Calculated properties

Q: What does PBEsol give for Pd4Co (I4/mmm) (up-up-down magnetic order) (remark: doubtful)?
A: The ΔE with respect to the parallel-spin start is 198.0 meV per Co atom.

Q: What does rVV10 give for SnH3Br (Cmc21)?
A: The hole effective mass mh* harmonically averaged over directions is 1.117 m₀.